monoclinic HfO2 [#14], C-Mg pair (C_O–Mg_Hf), charge 0, spin 1, on the O site with 3 Hf at a mean 2.08 Å, about C1 symmetry, nucleus: O with 1 C at 1.33 Å, 1 Mg at 2.15 Å and 2 Hf at 2.18 to 2.73 Å, 1.33 Å from the atom with the most spin by DD-PBE0 on HSE06 geometries (remark: the ground state is unsure) -> Fermi contact hyperfine coupling a_iso of ¹⁷O -13.2 MHz, uniaxial hyperfine constant b of the oxygen-17 nucleus (A∥ = a + 2b) 12.4 MHz, ¹⁷O nuclear quadrupole coupling e²Qq/h -5.99 MHz, integrated spin magnetization in the atom's Voronoi volume 0.285 electrons
a-Al2O3 surface at a coverage of 7.2 OH/nm², band of the bend of OH bonded to two Al (the 2nd highest in wavenumber of 4 such; one mode per cell) at the reacting site after the step O-H* + HfCl4 → O-HfCl3* + HCl, 1.1 nm² cell by rev-vdW-DF2 (remark: such values missed their lab check in r2SCAN+rVV10; one small patch, and a learned potential made the glass; other bonds also changed, which the equation doesn't show; the product may have lower forms) -> band position (harmonic approximation) 1091 cm^-1
the gas-phase ligand exchange WH(O)F3 + SiH4 → WH2(O)F2 + SiH3F by PBE0-D3(BJ)//ωB97X-D3(BJ) (ωB97X-V for some structures) (remark: not checked against measurements; part of the path wasn't followed, so the barrier may be higher) -> 298 K activation enthalpy for the singlet channel measured from the separated-reactant asymptote 67.3 kJ/mol
antipolar orthorhombic Pbca Hf0.5Zr0.5O2 with cation fractions of 6.25% lanthanum and 3.12% tungsten, stress-free, one quasi-random Zr15Hf14La2WO64 cell by DFT-PBEsol (remark: not checked against measurements) -> shortest pseudocubic lattice parameter 5.047 angstrom, intermediate pseudocubic lattice constant 5.096 angstrom, length of the longest pseudocubic cell edge 5.254 angstrom
the gas-phase dissociation Ge(NH2)(dmamp) → Ge(NH2) + dmamp, dmamp: 1-dimethylamino-2-methyl-2-propoxo by PBE0-D3(BJ)//ωB97X-D3(BJ) (remark: not checked against measurements) -> bond dissociation energy at 0 K 3.92 eV
wurtzite GaN [#186], In-F pair (In_Ga–F_i), charge 0, spin 1/2, about C1 symmetry, nucleus: Ga with 4 N at 1.91 to 1.94 Å, 1.91 Å from the atom with the most spin by DFT-HSE06 (remark: this charge is never the stable one; the isotropic part lacks core polarization) -> smallest-magnitude principal value of the ⁶⁹Ga hyperfine tensor -89.2 MHz, ⁶⁹Ga principal hyperfine coupling constant (second largest in magnitude) -99.2 MHz, ⁶⁹Ga principal hyperfine coupling constant (largest in magnitude) -104 MHz
a-In–Ga–Zn–O with cation ratio In:Ga:Zn = 1:1:2, O atom (bonded to 3 In and 1 Zn; 3.17 Å from the defect) at an O vacancy (charge 0; the missing O was bonded to 2 In, 1 Ga and 1 Zn; nearest metals Ga at 1.6 Å, In at 1.9 Å, Zn at 2.3 Å, In at 2.7 Å and Ga at 3.0 Å) by DFT-r2SCAN (remark: such values missed their lab check; a learned potential made the glass; includes a lasting rearrangement of the glass) -> C_Q(¹⁷O) 3.11 MHz, asymmetry ηQ of the quadrupole coupling tensor 0.89
the reaction O2* → 2 O* on Ir(211) precovered with 1.6 hfac per nm², 1.82 nm² cell, hfac: hexafluoroacetylacetonate by RPBE//rev-vdW-DF2 (remark: any barrier to entering the layer is left out) -> apparent activation barrier, referenced to the gas-phase reactant -2.23 eV
3C-GaP, substitutional Pd on the Ga site (Pd_Ga), charge 0, spin 3/2, about Td symmetry, nucleus: Ga with 4 P at 2.36 Å, 5.45 Å from the atom with the most spin, mean of 6 alike by DD-PBE0 on HSE06 geometries (remark: the ground state is unsure) -> integrated spin magnetization in the atom's Voronoi volume 0.000 electrons
rutile GeO2, Ga-Sb pair (Ga_Ge–Sb_Ge), in its lowest form at each charge by DD-r2SCAN (remark: not checked against measurements) -> lowest principal value of the force dipole tensor at defect charge q = 0 (positive when it dilates the crystal) 12.2 eV, median of the three elastic dipole tensor eigenvalues for the defect with charge 0 (positive when the crystal tends to expand) 15.8 eV, largest principal value of the elastic dipole tensor in charge state 0 (positive for lattice expansion) 19.7 eV
Zn3MgSe4 [#215], substitutional Sn on the Se site (Sn_Se), an ordered alloy by DD-RSH-CAM -> E(+/0) - E_VBM 1.57 eV, E_CBM - E(+/0) 1.81 eV, E(0/-) - E_VBM 2.33 eV, E_CBM - E(0/-) 1.04 eV
Zr substituting for Ni at the Σ5 (210)[001] symmetric tilt grain boundary in CsCl-type NiAl, one Zr atom per 0.37 nm² of boundary, pulled along its normal at 0 K with the lateral lattice held, 88-site bicrystal 5.7 Å across at its narrowest with boundaries 14 Å apart, strain counted from the clean bicrystal's length, tension positive by DFT-r2SCAN (remark: not fully relaxed; a rearranged structure's, as it has already given way in part) -> normal stress σn (ε = 18%) 8.2 GPa, normal stress σn (ε = 21%) 8.2 GPa, normal stress σn (ε = 30%) 8.0 GPa
the gas-phase ligand exchange Pt(CH3)2F4 + Al(CH3)3 → Pt(CH3)3F3 + Al(CH3)2F by PW6B95-D3(BJ)//ωB97X-D3(BJ) (remark: not checked against measurements) -> 298 K activation enthalpy for the singlet channel measured from the separated-reactant asymptote 22.6 kJ/mol
rhombohedral AlLaO3 [#167], Ca-H pair (Ca_La–H_i), charge 0, C1 symmetry, local vibrational mode: the highest of 3, mainly a stretch of O-H by DFT-r2SCAN (remark: rough, as the stretch pulls hard on its neighbours) -> harmonic wavenumber ν̃ 3212 cm^-1, wavenumber ν̃ in the harmonic approximation for ²H on the defect's H site 2341 cm^-1, ¹⁸O-labelled mode wavenumber in the harmonic approximation (label replacing one ¹⁶O at 0.99 Å from the H of the defect) 3201 cm^-1
H2O2 on hydroxylated wurtzite-phase ZnO(0001) carrying 5.6 μ-OH groups per nm², coverage 0.92 per nm², intact by HSE06-D3//r2SCAN+rVV10 (remark: not checked against measurements; the slab has an unscreened polarization field; at best metastable, as a reacted form is lower in r2SCAN+rVV10; a bond of the surface opens) -> binding energy to the surface (negative if bound) -1.53 eV
initially bare Si(100), with buckled dimers (p(2×2)), after adding 10.2 Cl per nm², one impact of a neutral 35 eV Ar atom, incident along the normal, aimed at a point 0.1 Å from the highest Si atom, on a line that passes 1.85 Å from Cl 1.0 Å above the top and 0.10 Å from Si at the top, slab at 0 K, depths below the host's highest atom, negative above it by r2SCAN molecular dynamics (remark: one trajectory, not a mean) -> potential energy change at 43.4 fs 11.73 eV, potential energy change at 75.1 fs 21.28 eV, potential energy change at 102.1 fs 21.11 eV, potential energy change at 129.1 fs 22.73 eV, potential energy change at 171.1 fs 20.82 eV, potential energy change at 631.6 fs 11.01 eV
second intermediate (Int2) in aqueous F⁻ cleavage of the Si-Si bond in the SiF3-Si(OH)3 silicon cluster model, 3 further explicit waters, etchant at 1 mol/L, associative path; at this point: adduct by B3LYP-D4/C-PCM -> Si–Si_LG distance (LG: leaving group) 2.409 angstrom, new Si–O bond length 1.784 angstrom, angle θ between the newly formed bond and the bond to the leaving group (LG) 91 degrees
the aqueous equilibrium [Nb(SO4)(OH)3(H2O)2] + HSO4⁻ + H⁺ ⇌ [NbO(HSO4)(SO4)(H2O)3] + H2O, ligand, in any protonation state: sulfate by ωB97M-V/SMD//B3LYP-D4 with 12 explicit outer waters (remark: not checked against measurements, and ωB97M-V/SMD's mean absolute error on binding constants is 2.5 log units) -> decadic logarithm of Keq at 25 °C -4.4, ΔG°_rxn(25 °C) 25.3 kJ/mol
an extra B atom in amorphous Ti60Ni40, in one cell, at the highest saddle of the easiest endless path, with nearby atoms Ni 1.96, Ni 2.10, Ti 2.18, Ti 2.26, Ti 2.28, Ti 2.44, Ti 2.51 Å away, without zero-point energy by PBEsol on rescaled r2SCAN geometries (remark: not checked against measurements; a learned potential made the glass) -> permeation activation energy per atom, referred to the α-rhombohedral B reference state 0.33 eV, activation energy for diffusion 1.46 eV
TaB2 [#191], Ti diffusing interstitially by DFT-r2SCAN (remark: not checked against measurements; the ideal crystal is unstable in this method) -> in-plane migration barrier, (001) plane 1.83 eV, barrier to long-range 3D migration 1.85 eV, highest saddle-point energy along the Ti diffusion path relative to bulk Ti 11.09 eV, true interstitial energy above the ground-state configuration on a host lattice site 0.46 eV, Em for the direct interstitial mechanism, solute never residing on a host site 1.37 eV
4H-SiC, Mg-Mg pair (Mg_Si–Mg_Si), on the hexagonal site of Si and the quasi-cubic site of Si, net spin 2 μB at charge 0 and 3 μB at charge -1, in a metastable form at charge 0 by HISS (remark: may be a broken-symmetry spin state; the spin is unsure; such values missed their lab check) -> relaxation energy in charge state 0, from the equilibrium geometry of charge state -1 0.40 eV, SHR in charge state 0, from the geometry of charge state -1 5.9, effective vibrational energy ħΩ of the charge 0 state along the 0/-1 configuration coordinate 60 meV, relaxation energy in charge state -1, from the equilibrium geometry of charge state 0 0.42 eV, SHR in charge state -1, from the geometry of charge state 0 5.9, effective vibrational energy ħΩ of the charge -1 state along the 0/-1 configuration coordinate 63 meV
aqueous cleavage of the In-O bond of In(OH)2(H2O)-OGa(OH)2(H2O) (a cluster model of an oxide of In, Ga, Zn or Sn, such as IGZO or ITO) by HF with H3O⁺, 3 further explicit waters, etchant at 1 mol/L, its parts already together, a path on which the metal first binds the new group by LC-ωPBE-D3(BJ)/SMD//B3LYP-D4 (remark: this method missed its lab check; includes the metal's uptake of water; the metal may hold too few waters; forms with a further bridge, which can be much lower, were left out) -> Gibbs energy of the In–O cleavage transition state (TS2) at 25 °C measured from the reactants at infinite separation -71.2 kJ/mol
(0001)-oriented wurtzite Al0.67Sc0.33N between shorted (110)-oriented molybdenum electrodes, 8 cation planes thick, ordered alloy with zigzag chains of the rarer cation, bcc Mo strained to fit the film, abrupt single-domain model, with 1 N removed and 1 O added for each outermost cation at its top interface, polarized away from the top interface by PBEsol on r2SCAN+rVV10 geometries (remark: not checked against measurements) -> change in electron barrier height at the top interface relative to the stoichiometric interface -0.05 eV
a-Ga-Zn-O (cation ratio Ga:Zn = 2:1), O atom (bonded to 1 Ga and 3 Zn; 3.17 Å from the defect) at interstitial H (charge -1; as a hydroxyl; nearest metals Zn at 2.3 Å, Ga at 2.5 Å, Ga at 3.1 Å, Zn at 3.4 Å and Ga at 3.4 Å) by LAK on r2SCAN geometries (remark: such values missed their lab check; a learned potential made the glass; metals trap two of the electrons) -> C_Q(¹⁷O) 2.35 MHz
Ge dangling bond back-bonded to two Ge and one O near the GeO2/Ge(001) interface, 0.9 Å into the Ge from interface 1, total charge 0, reaction: among the atoms of Ge-H + HCl, a step that breaks Ge-H and O-H and forms Ge-Cl and H-H by HSE06 + transition-state theory with a kT/h prefactor (remark: one path at one site in one model; a more direct path may be much lower; the products have a lower arrangement; not checked against measurements) -> log10 of the reverse-reaction rate per second with zero-point vibrational energy correction, 125 °C 11.0, log10 of the reverse-reaction rate per second with zero-point vibrational energy correction, 400 °C 12.0
Al3Ni2 [#164], substitutional Ga on the Ni site (Ga_Ni) by DFT-r2SCAN (remark: not checked against measurements) -> heat of solution of gallium (references: bulk Ga and bulk Ni) 1.52 eV
Ir/1T-ZrS2 monolayer (single adatom) by transition-state theory on PBEsol (remark: the same calculation in r2SCAN+rVV10 missed its lab check on barriers; the prefactor is assumed, and may be tenfold off) -> jump rate per path along the easiest diffusion direction at 25 °C 5.3 s⁻¹, jump rate per path along the easiest diffusion direction at 100 °C 1800 s⁻¹, jump rate per path along the easiest diffusion direction at 250 °C 1.4e+06 s⁻¹, jump rate per path along the easiest diffusion direction at 400 °C 6.3e+07 s⁻¹
amorphous In-Ga oxide (In:Ga = 3:1), O atom (neighbours Ga at 1.91 Å (which has 4 O), Ga at 2.03 Å (5 O), In at 2.31 Å (6 O), In at 2.34 Å (5 O); 2.53 Å from the defect) at an O vacancy holding one H (charge +1; as H on metal; the missing O was bonded to 3 In and 1 Ga; nearest metals In at 2.0 Å, In at 2.1 Å, Ga at 2.1 Å, In at 2.7 Å and Ga at 3.7 Å) by LAK on r2SCAN geometries (remark: such values missed their lab check; a learned potential made the glass) -> C_Q(¹⁷O) 2.34 MHz, asymmetry ηQ of the quadrupole coupling tensor 0.65
ZrPbO3 [#55], substitutional Ag on the Zr site (Ag_Zr) by r2SCAN with HSE06 band edges -> lowest stable charge state -3 e
reaction [TiO(C2H3O2)(OH)3(H2O)]²⁻ + C2H4O2 ⇌ [TiO(C2H3O2)2(OH)2]²⁻ + 2 H2O in aqueous solution, ligand, in any protonation state: acetate by ωB97M-V/SMD//B3LYP-D4 with 12 explicit outer waters (remark: not checked against measurements, and ωB97M-V/SMD's mean absolute error on binding constants is 2.5 log units) -> decadic logarithm of Keq at 25 °C 4.5, ΔG°_rxn(25 °C) -25.9 kJ/mol
reaction Rh(acac)(cod)* → Rh(CH3C(O)CHC(CH2)O)(cod)* + H* on Rh(211) precovered with 4.5 Si per nm², 1.78 nm² cell, acac: acetylacetonate, cod: 1,5-cyclooctadiene by harmonic transition-state theory on rev-vdW-DF2 (remark: this method missed its lab check on clean surfaces' barriers; may be too fast, as any rise to the separated fragments isn't counted) -> decadic logarithm of the forward rate coefficient in s⁻¹ at 200 °C 7.6, decadic logarithm of the forward rate coefficient in s⁻¹ at 300 °C 8.5, decadic logarithm of the forward rate coefficient in s⁻¹ at 400 °C 9.2, log10 of the reactive sticking probability at 300 °C 0.0
an O vacancy near the interface of amorphous Al2O3 on monolayer WSe2, 1.7 Å into the amorphous Al2O3 from interface 1, at a site bonded to 3 Al by TASK (remark: one site in one model; shallow levels aren't counted; a lower structure may be missing) -> ground-state charge for an electron chemical potential at the VBM of monolayer WSe2 2 e, net charge of the most stable defect state when the Fermi level is aligned with the CBM of the WSe2 monolayer 0.00 e